Simulation summary

Within r2SCAN meta-GGA, an O atom (bonded to 2 Ga; 2.53 Å from the defect) at an O vacancy (charge 0; the missing O was bonded to 3 Ga; nearest metals Ga at 1.6 Å, Ga at 1.6 Å, Ga at 2.9 Å, Zn at 3.7 Å and Ga at 3.7 Å) in amorphous GaZnO_x (Ga/Zn = 5/1) (remark: such values missed their lab check; a learned potential made the glass) is found to have a ¹⁷O C_Q of -5.02 MHz and a quadrupolar asymmetry parameter ηQ of 0.69.
An O atom (bonded to 2 In and 1 Ga; 3.64 Å from the defect) at interstitial H (charge -1; as a hydroxyl; nearest metals Ga at 2.4 Å, Ga at 2.4 Å, Zn at 2.6 Å, Ga at 3.2 Å and Ga at 3.3 Å) in a-InGaZnO4 model prepared by cooling at 3 K/ps was studied in LAK on r2SCAN geometries (remark: such values missed their lab check; a learned potential made the glass; it may ionize in a larger cell; metals trap two of the electrons, and in HSE06 such forms are almost never as stable as charge +1), where its ¹⁷O C_Q equals 3.48 MHz.
Within LAK on r2SCAN geometries, an O atom (bonded to 1 In and 3 Ga; 2.67 Å from the defect) at an O vacancy with one H 3.2 Å away (charge -1; as H on metal; the missing O was bonded to 3 Ga; the metals nearest to the vacant site are Ga at 1.6 Å, In at 1.8 Å, Ga at 2.1 Å, Ga at 3.1 Å and Ga at 3.4 Å) in amorphous In-Ga oxide (In:Ga = 1:5) (remark: such values missed their lab check; a learned potential made the glass; metals trap two of the electrons, and in HSE06 such forms are almost never as stable as charge +1) is found to have a ¹⁷O C_Q of 2.12 MHz.
Within HSE06 on r2SCAN geometries, an O atom (bonded to 1 Ga and 3 Zn; 2.84 Å from the defect) at an O vacancy with one H 3.5 Å away (charge -1; as H on metal; the missing O was bonded to 2 Ga and 1 Zn; the metals nearest to the vacant site are Ga at 1.3 Å, Ga at 1.8 Å, Zn at 2.1 Å, Ga at 3.2 Å and Ga at 3.5 Å) in amorphous GaZnO_x (Ga/Zn = 2/1) (remark: such values missed their lab check; a learned potential made the glass; metals trap two of the electrons) is found to have a ¹⁷O C_Q of 2.22 MHz.
An O atom (bonded to 4 In; 2.72 Å from the defect) at an O vacancy (charge 0; the missing O was bonded to 4 In; nearest metals In at 1.8 Å, In at 1.9 Å, In at 2.2 Å, In at 2.9 Å and In at 3.5 Å) in amorphous In2O3 was studied in r2SCAN meta-GGA (remark: such values missed their lab check; a learned potential made the glass; it may ionize in a larger cell), where its ¹⁷O C_Q equals 2.85 MHz and its quadrupolar asymmetry parameter ηQ equals 0.68.
An O atom (of a hydroxyl; neighbours Zn at 2.02 Å (which has 5 O), In at 2.19 Å (6 O), In at 2.56 Å (5 O); H at 0.981 Å; 0.98 Å from the defect) at two interstitial H from a split H2 (charge 0; as one H on metal and a hydroxyl; the metals nearest to either H are In at 1.7 Å, Zn at 2.5 Å, Ga at 2.6 Å, In at 2.6 Å and Ga at 3.0 Å) in non-crystalline In–Ga–Zn oxide with [In]:[Ga]:[Zn] = 2:1:1 was studied in r2SCAN meta-GGA (remark: such values missed their lab check; a learned potential made the glass; the structure isn't a minimum in HSE06; the sign means little, as η is near 1), where its ¹⁷O C_Q equals 5.55 MHz and its quadrupolar asymmetry parameter ηQ equals 0.91.
Within r2SCAN meta-GGA, an O atom (bonded to 3 Ga; 2.95 Å from the defect) at an O vacancy holding one H (charge +1; as H on metal; the missing O was bonded to 2 In and 2 Ga; nearest metals Ga at 1.9 Å, In at 2.1 Å, In at 2.3 Å, Ga at 2.5 Å and Ga at 3.7 Å) in amorphous In-Ga oxide (In:Ga = 1:2) (remark: such values missed their lab check; a learned potential made the glass; the structure isn't a minimum in HSE06) is found to have a ¹⁷O C_Q of 4.36 MHz and a quadrupolar asymmetry parameter ηQ of 0.49.
An O atom (bonded to 2 In and 2 Zn; 3.21 Å from the defect) at an O vacancy (charge 0; the missing O was bonded to 2 In and 1 Zn; nearest metals Zn at 1.2 Å, In at 1.9 Å, In at 2.1 Å, Zn at 3.2 Å and Zn at 3.4 Å) in amorphous InZnO_x (In/Zn = 1/3) was studied in HSE06 on r2SCAN geometries (remark: such values missed their lab check; a learned potential made the glass), where its ¹⁷O C_Q equals -3.52 MHz.
Within HSE06 on r2SCAN geometries, an O atom (bonded to 1 In and 2 Ga; 2.94 Å from the defect) at an O vacancy holding one H (charge +1; as H on metal; the missing O was bonded to 1 In and 2 Ga; nearest metals Ga at 1.6 Å, In at 2.1 Å, Ga at 2.1 Å, In at 3.5 Å and Ga at 3.7 Å) in amorphous InGaO_x (In/Ga = 1/1) (remark: such values missed their lab check; a learned potential made the glass) is found to have a ¹⁷O C_Q of 4.53 MHz.
An O atom (bonded to 3 In and 1 Zn; 2.47 Å from the defect) at an O vacancy with one H 3.6 Å away (charge -1; as H on metal; the missing O was bonded to 3 In and 1 Zn; the metals nearest to the vacant site are In at 1.7 Å, In at 2.0 Å, In at 2.3 Å, In at 3.5 Å and In at 3.9 Å) in non-crystalline In–Ga–Zn oxide with [In]:[Ga]:[Zn] = 10:1:1 was studied in LAK on r2SCAN geometries (remark: such values missed their lab check; a learned potential made the glass; it may ionize in a larger cell; metals trap two of the electrons, and in HSE06 such forms are almost never as stable as charge +1), where its ¹⁷O C_Q equals 2.80 MHz.
An O atom (bonded to 2 In, 1 Ga and 1 Zn at 1.85 to 2.25 Å) in amorphous In-Ga-Zn oxide (In:Ga:Zn = 3:1:1) (defect-free, quenched sample 8) was studied in r2SCAN meta-GGA (remark: such values missed their lab check; a learned potential made the glass), where its ¹⁷O C_Q equals 2.65 MHz and its quadrupolar asymmetry parameter ηQ equals 0.64.
Within LAK on r2SCAN geometries, an O atom (bonded to 1 In, 1 Ga and 2 Zn; to 1 In, 1 Ga and 1 Zn without the defect; 3.83 Å from the defect) at an O vacancy (charge +2; the missing O was bonded to 2 Ga and 1 Zn; nearest metals Ga at 1.4 Å, Zn at 2.2 Å, Ga at 2.5 Å, Zn at 2.7 Å and Zn at 2.8 Å) in non-crystalline In–Ga–Zn oxide with [In]:[Ga]:[Zn] = 2:1:3 (remark: such values missed their lab check; a learned potential made the glass; includes a lasting rearrangement of the glass; the sign means little, as η is near 1) is found to have a ¹⁷O C_Q of 2.96 MHz.
Within HSE06 on r2SCAN geometries, an O atom (bonded to 1 In, 1 Ga and 1 Zn; 3.63 Å from the defect) at an O vacancy (charge +2; the missing O was bonded to 1 In and 2 Ga; nearest metals Ga at 1.9 Å, In at 2.0 Å, Ga at 2.2 Å, In at 2.9 Å and Ga at 3.6 Å) in non-crystalline In–Ga–Zn oxide with [In]:[Ga]:[Zn] = 2:3:1 (remark: such values missed their lab check; a learned potential made the glass; includes a lasting rearrangement of the glass) is found to have a ¹⁷O C_Q of 4.97 MHz.
Within HSE06 on r2SCAN geometries, an O atom (bonded to 3 In and 1 Ga at 1.85 to 2.39 Å) in amorphous In-Ga oxide (In:Ga = 2:1) (defect-free, quenched sample 7) (remark: such values missed their lab check; a learned potential made the glass) is found to have a ¹⁷O C_Q of 2.46 MHz.
An O atom (bonded to 1 Ga and 2 Zn; 3.39 Å from the defect) at an O vacancy (charge +2; the missing O was bonded to 1 In and 2 Ga; nearest metals Ga at 2.0 Å, In at 2.4 Å, Ga at 3.0 Å, Ga at 3.1 Å and Ga at 3.2 Å) in non-crystalline In–Ga–Zn oxide with [In]:[Ga]:[Zn] = 1:2:1 was studied in HSE06 on r2SCAN geometries (remark: such values missed their lab check; a learned potential made the glass; the sign means little, as η is near 1), where its ¹⁷O C_Q equals 5.10 MHz.
Within LAK on r2SCAN geometries, an O atom (bonded to 2 In and 1 Ga; 3.08 Å from the defect) at an O vacancy holding one H (charge -1; as H on metal; the missing O was bonded to 1 In, 1 Ga and 2 Zn; nearest metals Zn at 1.5 Å, Ga at 1.7 Å, Zn at 2.0 Å, In at 2.6 Å and Ga at 3.5 Å) in non-crystalline In–Ga–Zn oxide with [In]:[Ga]:[Zn] = 1:3:6 (remark: such values missed their lab check; a learned potential made the glass; metals trap two of the electrons, and in HSE06 such forms are almost never as stable as charge +1) is found to have a ¹⁷O C_Q of 1.93 MHz.
An O atom (bonded to 2 In and 2 Zn at 1.93 to 2.21 Å) in non-crystalline In–Ga–Zn oxide with [In]:[Ga]:[Zn] = 5:1:6 (pristine, quenched model 5) was studied in HSE06 on r2SCAN geometries (remark: such values missed their lab check; a learned potential made the glass), where its ¹⁷O C_Q equals 1.47 MHz.
An O atom (neighbours Ga at 1.85 Å (which has 4 O), Zn at 1.94 Å (4 O), Zn at 1.99 Å (4 O); 2.36 Å from the defect) at an O vacancy (charge +2; the missing O was bonded to 1 Ga and 2 Zn; nearest metals Zn at 2.0 Å, Zn at 2.7 Å, Ga at 2.7 Å, Zn at 2.8 Å and Zn at 3.0 Å) in amorphous GaZnO_x (Ga/Zn = 1/5) was studied in LAK on r2SCAN geometries (remark: such values missed their lab check; a learned potential made the glass; includes a lasting rearrangement of the glass), where its ¹⁷O C_Q equals 5.18 MHz and its quadrupolar asymmetry parameter ηQ equals 0.46.
Within HSE06 on r2SCAN geometries, an O atom (bonded to 1 Ga and 3 Zn; 3.02 Å from the defect) at an O vacancy holding one H (charge -1; as H on metal; the missing O was bonded to 2 Ga and 2 Zn; nearest metals Ga at 1.8 Å, Zn at 2.2 Å, Ga at 2.4 Å, Zn at 3.3 Å and Ga at 3.6 Å) in non-crystalline In–Ga–Zn oxide with [In]:[Ga]:[Zn] = 1:3:2 (remark: such values missed their lab check; a learned potential made the glass; metals trap two of the electrons, and in HSE06 such forms are almost never as stable as charge +1) is found to have a ¹⁷O C_Q of 2.54 MHz.
Within r2SCAN meta-GGA, an O atom (bonded to 4 In; 3.87 Å from the defect) at an O vacancy holding one H (charge +1; as H on metal; the missing O was bonded to 2 In and 2 Zn; nearest metals Zn at 1.9 Å, In at 2.2 Å, In at 2.3 Å, Zn at 2.7 Å and In at 3.8 Å) in amorphous InZnO_x (In/Zn = 5/1) (remark: such values missed their lab check; a learned potential made the glass) is found to have a ¹⁷O C_Q of 2.40 MHz and a quadrupolar asymmetry parameter ηQ of 0.40.
An O atom (bonded to 4 In; 2.66 Å from the defect) at an O vacancy holding two H (charge 0; as two H on metals; the missing O was bonded to 3 In; nearest metals In at 2.1 Å, In at 2.2 Å, In at 2.2 Å, In at 3.0 Å and In at 3.4 Å) in non-crystalline In–Ga–Zn oxide with [In]:[Ga]:[Zn] = 4:1:1 was studied in LAK on r2SCAN geometries (remark: such values missed their lab check; a learned potential made the glass), where its ¹⁷O C_Q equals -1.68 MHz.
An O atom (bonded to 3 Ga; 2.59 Å from the defect) at an O vacancy holding one H (charge +1; as H on metal; the missing O was bonded to 2 Ga and 1 Zn; nearest metals Ga at 1.7 Å, Ga at 2.2 Å, Zn at 2.7 Å, Ga at 2.9 Å and Ga at 3.5 Å) in amorphous In-Ga-Zn oxide (In:Ga:Zn = 1:4:1) was studied in r2SCAN meta-GGA (remark: such values missed their lab check; a learned potential made the glass), where its ¹⁷O C_Q equals 4.57 MHz and its quadrupolar asymmetry parameter ηQ equals 0.56.
Within LAK on r2SCAN geometries, an O atom (bonded to 3 In and 1 Zn; to 2 In and 1 Zn without the defect; 2.75 Å from the defect) at an O vacancy with one H 3.7 Å away (charge +1; as H on metal; the missing O was bonded to 3 In and 1 Zn; the metals nearest to the vacant site are Zn at 1.6 Å, In at 2.1 Å, In at 2.6 Å, Zn at 3.0 Å and In at 3.0 Å) in non-crystalline In–Ga–Zn oxide with [In]:[Ga]:[Zn] = 5:1:3 (remark: such values missed their lab check; a learned potential made the glass) is found to have a ¹⁷O C_Q of -2.09 MHz.
Within HSE06 on r2SCAN geometries, an O atom (bonded to 2 In and 2 Zn; 3.31 Å from the defect) at an O vacancy (charge +2; the missing O was bonded to 2 In and 1 Zn; nearest metals In at 2.4 Å, Zn at 2.6 Å, In at 2.8 Å, In at 3.0 Å and In at 3.1 Å) in amorphous In-Zn oxide (In:Zn = 2:1) (remark: such values missed their lab check; a learned potential made the glass) is found to have a ¹⁷O C_Q of 2.58 MHz.